{"formula": "hexagonal VSi2", "case": "sheared by +2.25% between the [11-20] and [1-100] axes", "xc": "SOGGA", "density of states within about 0.2 eV of the Fermi level [states/eV per atom]": 0.587, "energy relative to the unstrained cell [meV/atom]": 3.445, "shear stress [GPa]": 3.952}
{"formula": "TaNbCu3Al3", "sg": "P4mm", "case": "+1.5% (001) biaxial strain", "xc": "DFT-PBEsol", "density of states within about 0.2 eV of the Fermi level [states/eV per atom]": 0.529, "energy relative to the unstrained cell [meV/atom]": 4.047, "mean in-plane stress, positive in tension [GPa]": 2.925}
{"formula": "InGeSb", "sg": "Cm", "case": "on the lattice of InGeBi", "xc": "optB88-vdW", "density of states within about 0.2 eV of the Fermi level [states/eV per atom]": 0.576, "mean Fermi velocity [10⁵ m/s]": 8.569}
{"formula": "Ti4RhPd", "sg": "P4/mmm", "case": "-3% (001) biaxial strain", "xc": "DFT-PBEsol", "density of states within about 0.2 eV of the Fermi level [states/eV per atom]": 0.657, "energy relative to the unstrained cell [meV/atom]": 14.10, "mean in-plane stress, positive in tension [GPa]": -4.191}
{"formula": "NiAs-type PtSn", "sg": "P63/mmc", "xc": "DFT-r2SCAN", "density of states within about 0.2 eV of the Fermi level [states/eV per atom]": 0.346, "mean Fermi velocity [10⁵ m/s]": 10.34}
{"formula": "CdCuOS", "sg": "P4/nmm", "xc": "DFT-HSE06", "remark": "doubtful: it relaxed to a cell whose proportions differ from the given one's by over 8%", "density of states within about 0.2 eV of the Fermi level [states/eV per atom]": 0.155}
{"formula": "NbNi3Al4", "sg": "Pm", "xc": "HSE12+SOC", "density of states within about 0.2 eV of the Fermi level [states/eV per atom]": 0.297}
{"formula": "CaIrSi3", "sg": "I4mm", "xc": "DFT-r2SCAN", "density of states within about 0.2 eV of the Fermi level [states/eV per atom]": 0.366}
{"formula": "hcp Ag", "sg": "P63/mmc", "case": "sheared by +2.25% between the [0001] and [11-20] axes", "xc": "DFT-r2SCAN", "density of states within about 0.2 eV of the Fermi level [states/eV per atom]": 0.267, "mean Fermi velocity [10⁵ m/s]": 14.19, "energy relative to the unstrained cell [meV/atom]": 0.436, "shear stress [GPa]": 0.504}
{"formula": "MgZr3N", "sg": "Pmmm", "case": "pressure: 12 GPa", "xc": "MS2", "density of states within about 0.2 eV of the Fermi level [states/eV per atom]": 0.585}
{"formula": "Ti3Cu2", "sg": "I4/mmm", "xc": "HSE03", "density of states within about 0.2 eV of the Fermi level [states/eV per atom]": 0.835}
{"formula": "ZnWF6", "sg": "R-3", "xc": "DFT-PBEsol", "density of states within about 0.2 eV of the Fermi level [states/eV per atom]": 1.789}
{"formula": "TiTaAl6", "sg": "C2/m", "xc": "vdW-DF-cx", "density of states within about 0.2 eV of the Fermi level [states/eV per atom]": 0.315}
{"formula": "Ti2Ni", "sg": "I4/mmm", "case": "fixed Ti2Pd cell", "xc": "DFT-HSE06", "density of states within about 0.2 eV of the Fermi level [states/eV per atom]": 0.620, "mean Fermi velocity [10⁵ m/s]": 4.552}
{"formula": "Zr6PtSb2", "sg": "P-62m", "case": "+3.6% equibiaxial strain in (11-20), other strain components zero", "xc": "MS-B86bl", "density of states within about 0.2 eV of the Fermi level [states/eV per atom]": 0.739, "energy relative to the unstrained cell [meV/atom]": 43.89, "mean in-plane stress, positive in tension [GPa]": 8.329}
{"formula": "In2Te", "sg": "C2/m", "case": "-4.5% (001) biaxial strain", "xc": "SOGGA", "density of states within about 0.2 eV of the Fermi level [states/eV per atom]": 0.308, "mean in-plane stress, positive in tension [GPa]": -1.616}